Computed values

Formula  Case  Theory  Remark  Quadrupole coupling C_Q of ⁷¹Ga [MHz]  Field-gradient asymmetry η
a-InGaZnO4 (low density, 5.53 g/cc)  Ga atom (bonded to 4 O; 3.42 Å from the defect) at interstitial H (charge +1; as a hydroxyl; nearest metals Zn at 2.3 Å, Zn at 2.4 Å, In at 2.5 Å, Ga at 2.7 Å and Ga at 3.4 Å)  DFT-r2SCAN  such values missed their lab check; a learned potential made the glass  -8.3  0.59